First-principles data

Q: What does DFT-PBE give for Ir3 N1 Zn1 [Pm-3m]?
A: The formation energy from the elements is 0.5 eV/atom.